First-principles data

Within r²SCAN, a Zn atom (neighbours O at 1.93, 1.96, 2.16 and 2.18 Å; H at 1.64 Å; nearest metal Zn at 2.83 Å; 1.64 Å from the defect) at interstitial H (charge 0; as H on metal; nearest metals Zn at 1.6 Å, Zn at 1.8 Å, In at 2.7 Å, Zn at 2.9 Å and Zn at 2.9 Å) in non-crystalline In-Zn oxide of metal composition In:Zn = 1:5 (remark: a learned potential made the glass; the structure isn't a minimum in HSE06; this form is never the stable one in HSE06) is found to have a spin-up minus spin-down s-electron count in the atomic PAW sphere of -0.001 electrons, a l = 1 projected spin population in the atom's PAW augmentation sphere of 0.003 electrons and a local d spin magnetization in the PAW sphere of 0.068 electrons.
Within a collision-limit estimate on r²SCAN-D4//PBE0-D3(BJ), the gas-phase reaction AsCl2(NEtMe) → AsCl2 + NEtMe (remark: not checked against measurements) is found to have an upper bound on log10(k∞/s⁻¹) at 200 °C of -5.2, an upper bound on log10(k∞/s⁻¹) at 300 °C of -0.9 and an upper bound on log10(k∞/s⁻¹) at 400 °C of 2.1.
thermal ALD growth of RuSi by alternating exposure of Ru/Si-terminated CsCl-type RuSi(110) to RuF₅ and then SiH₃N(CH₃)₂ (doses: 10 Pa for 2 s then 100 Pa for 10 s, with 5 s purges) was studied in a mean-field microkinetic model on optB88-vdW//rev-vdW-DF2 (worse than guessing on published processes) (remark: this model missed its lab check; some by-products' volatility is assumed; saturation is unsure, as dense layers rebuild the surface; no growth of RuSi, with solid C favoured; that may be false, as this functional puts deposition too far uphill; the amount may depend on the film's assumed reach; a gap in growth may be false, as a full layer can jam in the model), where its net growth per cycle (GPC) of Ru at 300 °C equals 0.039 atoms/nm² and its net growth per cycle (GPC) of Si at 300 °C equals 0.059 atoms/nm².
Within HSE06 on r²SCAN+rVV10 geometries, polar orthorhombic (Pca21) HfO₂ with Mg on 3.12% of the cation sites and compensating vacancies on 1.56% of the O sites ((111) film at -1% biaxial strain, one quasi-random Hf31MgO63 cell) (remark: not checked against measurements) is found to have a computed band-gap energy (counting any defect levels) of 5.4 eV.
electron-impact polar dissociation of NBr gas to Br⁻ + N⁺ was studied in B2GP-PLYP-D3(BJ)//ωB97X-D3(BJ) (remark: not checked against measurements), where its minimum energy thermochemically required for the reaction at 0 K equals 13.30 eV.
An In atom (bonded to 5 O; 2.55 Å from the defect) at an O vacancy (charge +2; the missing O was bonded to 2 In and 2 Zn; nearest metals Zn at 1.7 Å, In at 2.6 Å, Ga at 3.0 Å, Zn at 3.1 Å and Zn at 3.2 Å) in amorphous 1:1:2 indium-gallium-zinc oxide was studied in HSE06 on r²SCAN geometries (remark: such values missed their lab check, which had only other elements; a learned potential made the glass; includes a lasting rearrangement of the glass), where its ¹¹⁵In nuclear quadrupole coupling constant (C_Q) equals 127 MHz.
The etch step (*O)2SiF2 + COF2(g) → (*O)SiF3 + *OCOF (COF2 breaking the Si-O back bond; once the site has reacted with 1 HF) on hydroxylated α-cristobalite SiO₂(101) (4.9 OH/nm², single silanols) (1.63 nm² cell) was studied in r²SCAN+rVV10 (remark: charges from the smooth valence density), where its Bader charge on the reacting Si in the TS equals 3.29 e, its Bader charge on the reacting O in the TS equals -1.40 e, its Bader charge on the reacting C in the TS equals 2.24 e and its Bader charge on the reacting F in the TS equals -0.68 e.
the fcc Au Σ13(431)/[-111] STGB was studied in r²SCAN, where its nearest-neighbour Au–Au spacing (minimum) equals 2.67 angstrom.
antipolar orthorhombic (Pbca) HfO₂ with Ca on 3.12% of cation sites, compensating vacancies on 1.56% and uncompensated vacancies on 1.56% of O sites (stress-free, one quasi-random Hf31CaO62 cell) was studied in r²SCAN+rVV10 (remark: not checked against measurements), where its computed band-gap energy (counting any defect levels) equals 1.9 eV.
polar orthorhombic (Pca21) HfO2 with La on 12.5% of the cation sites and Ta on 12.5% of the cation sites (stress-free, one quasi-random Hf24La4Ta4O64 cell) was studied in PBEsol (remark: not checked against measurements; the polar phase is strongly distorted), where its lattice parameter a equals 5.335 angstrom, its cell parameter b equals 5.084 angstrom and its c-axis length equals 5.143 angstrom.
A surface Ru atom (bonded to 9 Ru, and to O of the adsorbate; 1.2 Å below the adsorbate-free surface's top heavy atom) beside intact adsorbed BuOH on 0.25 ML O(hcp)/Ru(0001)-(2×2) (coverage 0.99 per nm²) was studied in PBEsol ΔSCF on r²SCAN+rVV10 geometries (remark: its lab check passed, but had no case like this), where its E_B(Ru 3d5/2) (E_F = 0, calibrated to one experimental line) equals 279.74 eV and its ruthenium 3d5/2 core-electron binding energy shift (ΔCEBE) from the same level in the substrate equals -0.25 eV.
An O atom (bonded to 2 Ga and 2 Zn; 3.09 Å from the defect) at interstitial H (charge -1; as a hydroxyl; nearest metals Zn at 2.4 Å, Zn at 2.5 Å, Ga at 2.5 Å, Ga at 2.8 Å and In at 3.2 Å) in amorphous In-Ga-Zn oxide (In:Ga:Zn = 1:1:4) was studied in r²SCAN (remark: not checked against measurements; a learned potential made the glass; it may ionize in a larger cell; metals trap two of the electrons, and in HSE06 such forms are almost never as stable as charge +1; includes a lasting rearrangement of the glass; without the cell's charged background, about 0.2 eV higher per unit of positive charge; with the core hole its sign may differ), where its initial-state O 1s binding energy relative to the average for oxygen in the defect-free film equals 0.26 eV and its initial-state O 1s core-level binding energy shift relative to the same atom in the defect-free structure equals -0.19 eV.
Within LAK ΔSCF on r²SCAN geometries, a Zn atom (neighbours O at 1.92, 2.00 and 2.01 Å; H at 1.75 Å; nearest metal In at 2.96 Å; 1.75 Å from the defect) at interstitial H (charge -1; as H on metal; nearest metals Zn at 1.7 Å, In at 2.1 Å, Zn at 2.9 Å, Ga at 3.0 Å and In at 3.2 Å) in non-crystalline InGaZnO₄ (remark: not checked against measurements; a learned potential made the glass; usually not the lowest form at this charge; includes a lasting rearrangement of the glass; without the cell's charged background, about 0.2 eV higher per unit of positive charge) is found to have an E_B(Zn 2p) − ⟨E_B(Zn 2p, defect-free film)⟩ of 0.17 eV.
Within RPBE on PBEsol geometries, the 1/2⟨111⟩ pure edge dislocation in cubic Ta [Im-3m] (Burgers vector 1/2⟨111⟩, line along ⟨112⟩, glide plane (110), dipole array with cores 25 Å apart) (remark: not checked against measurements) is found to have a total dislocation energy per unit length, core plus elastic of 1.081 eV/Å.
Within PBEsol, a 5-atom Re cluster on graphene (unreacted with the surface) (remark: the same calculation in r2SCAN+rVV10 missed its lab check) is found to have an energy of the heaped or upright form less the flat-lying form of -2.16 eV.
tetragonal SrHg₂In₂ [I4/mmm] (r2SCAN structure) was studied in r²SCAN with spin–orbit coupling, where its Fermi velocity averaged over the Fermi surface equals 9.12 ×10⁵ m/s.
Within r²SCAN+rVV10, a top La atom (originally bonded to 8 Cl) carrying 1 CH3COO (the surface has 1 Cl fewer) on (10-10) LaCl₃ (1.96 nm² cell) is found to have a net Bader charge on the La atom of 2.18 e, a Q_Bader(ligands, total) of -0.70 e, a displacement of the La atom toward the vacuum of 0.03 angstrom, a minimum La-surface bond length of 2.91 angstrom and a no. of La-surface bonds left of 7.
the SiCl₂/Cu(111) adsorption system was studied in rev-vdW-DF2 (remark: this method missed its lab check on binding energies), where its harmonic free energy of adsorption at 10 Pa and 200 °C equals -0.63 eV, its harmonic free energy of adsorption at 10 Pa and 300 °C equals -0.39 eV and its harmonic free energy of adsorption at 10 Pa and 400 °C equals -0.15 eV.
Within HSE06 + Boltzmann transport with a constant mean free path, orthorhombic HfCoAs [Pnma] (r2SCAN structure, axes b < a < c) (remark: not checked against measurements; its Fermi surface is small, so slight doping could change this greatly) is found to have a Δρ_⊥/ρ_0 (orbital, averaged over three axes, Bλ = 100 T·nm) of 6.5 %, a Δρ_⊥/ρ_0 (orbital, averaged over three axes, Bλ = 1000 T·nm) of 240 %, a relative resistivity change from orbital motion in a longitudinal magnetic field, averaged over three axes at Bℓ = 100 T nm of 0.67 % and a relative resistivity change from orbital motion in a longitudinal magnetic field, averaged over three axes at Bℓ = 1000 T nm of 7.8 %.
Within PBEsol, the band of the bend of SiH bonded to three Si (6 modes per cell) at the reacting site after the step AsH3(g) → AsH2* + H* (at two bonded surface atoms (bare Si and bare Si)) on Si(110) surface with all other sites capped by H (1.3 nm² cell) (remark: the product may have lower forms) is found to have an intensity-weighted mean harmonic frequency of 591 cm⁻¹.
A surface Si atom (bonded to 3 N, and to C of the adsorbate; 0.2 Å below the adsorbate-free surface's top heavy atom) beside intact adsorbed AlMe2Cl on clean β-Si₃N₄(0001) slab (coverage 0.67 per nm²) was studied in r²SCAN+rVV10 (remark: the surface is metastable, as it has a lower form; at best metastable, as a reacted form is lower), where its shortest Si-N bond distance equals 1.63 angstrom, its longest Si–N bond equals 1.82 angstrom and its substrate–adsorbate bond distance d(Si–C) equals 1.90 angstrom.
Cl on O's site in hexagonal La2O3 [P-3m1] (on the 1a site with 6 La + 6 O neighbours at a mean 2.94 Å, with the pure elements as reservoirs) was studied in r²SCAN with HSE06 band edges (remark: a lower state may be missing; not checked against measurements), where its ΔH_f (E_F = E_VBM + E_g/2) equals 1.27 eV and its energetically most favorable charge state, Fermi level halfway between VBM and CBM equals 1 e.
A B atom occupying an In lattice site (B_In) in bixbyite In₂O₃ [Ia-3] (C2-symmetric In site, neutral, B relaxed off the site, like an interstitial beside a vacancy) was studied in HSE06 (partly with r²SCAN force constants) + T-matrix and Boltzmann transport (remark: the same calculation in r2SCAN missed its lab check; rough, as it's largely extrapolated to long waves), where its lattice thermal conductivity at 300 K for a defect concentration of 1 × 10²¹ cm⁻³ equals 4.35 W m-1 K-1.
The reaction SiHCl3(g) → SiHCl2* + Cl* (dissociative adsorption; SiHCl2 goes to the As atom and Cl to the Si atom) at the two atoms of one dimer (bare Si and bare As) on otherwise H-covered Si(001)-2×1 (2.36 nm² cell) was studied in transition-state theory on r²SCAN+rVV10 (remark: this method missed its lab check on barriers), where its lg(k/s⁻¹), adsorbed state → TS, at 800 °C equals 7.7.
Within r²SCAN+rVV10, a H monomer on Ir(111) (remark: not checked against measurements) is found to have an adatom adsorption energy, E_ads = E(slab+atom) − E(slab) − E(atom) of -2.837 eV.
Within B2GP-PLYP-D3(BJ)//ωB97X-D3(BJ), the gas-phase dissociative ionization e⁻ + Rh(allyl)(CO)2 → Rh(CO)2⁺ + allyl + 2 e⁻ (remark: not checked against measurements; a ground state's spin is unsure) is found to have a minimum energy thermochemically required for the reaction at 0 K of 11.48 eV.
an unsaturated bond on a Ga atom bonded to three N atoms, close to the interface of SiO₂ on the polar faces of GaN (0.7 Å into the GaN from interface 1, the Ga face, (0001), of GaN against SiO2) was studied in r²SCAN (remark: one site in one model; shallow levels aren't counted), where its stable charge state at the VBM of GaN equals 1 e and its lowest-energy charge state with the Fermi level at the GaN CBM equals 0.00 e.
Within rev-vdW-DF2, the ring-opening step cyclo[C(CC)CCHCHCH]* → CCHCHCHCCC* on Al/Ni-terminated NiAl(110) (remark: this method missed its lab check) is found to have a forward activation barrier from the adsorbed reactant of 1.49 eV.
Within transition-state theory on r²SCAN+rVV10, MoCl5 adsorbed on a full inhibitor layer of pyridine (bound by pyridine → C5H4N* + H*; 3.8 per nm²), less one molecule per cell, on clean C54-TiSi₂(001) surface (1.57 nm² cell, gas at 10 Pa) (remark: not checked against measurements; the slab has a lower form; with estimated vibrations) is found to have a log10 of the equilibrium fractional coverage of the molecular (non-dissociated) precursor state at 400 °C, ignoring its reactions of 0.0.
Within detailed balance with unit sticking on rev-vdW-DF2, CpH adsorbed on Al-terminated θ-CuAl2(001) (remark: this method missed its lab check on binding energies) is found to have a log10 of the desorption rate constant in s⁻¹ at 200 °C of 2.3, a log10 of the desorption rate constant in s⁻¹ at 300 °C of 5.0 and a log10 of the desorption rate constant in s⁻¹ at 400 °C of 6.9.
the F dopant at the O site of amorphous In-Ga-O with cation ratio In:Ga = 1:1 (at an O site originally bonded to Ga at 1.84 Å, Ga at 1.85 Å, In at 2.18 Å, Fermi level at the conduction band minimum, against ½F2 and ½O2) was studied in HSE06 (relaxed in HSE06) (remark: a learned potential made the glass; not checked against measurements; one site in one model), where its E^f (q = +1) equals -0.22 eV and its E^f (q = -1) equals 1.51 eV.
An In atom (bonded to 6 O at 2.10 to 2.63 Å) in non-crystalline In-Zn oxide of metal composition In:Zn = 1:3 (defect-free, quenched sample 3) was studied in r²SCAN with semicore states (remark: such values missed their lab check, which had only other elements; a learned potential made the glass), where its ¹¹⁵In nuclear quadrupole coupling constant (C_Q) equals 256 MHz.